At the r2SCAN level, Zr2Nb2MoN6 in Cmcm shows a cell volume per atom of 11.5 A^3/atom.
At the r2SCAN level, VMnFe5Co in C2/m shows a cell volume per atom of 11.9 A^3/atom.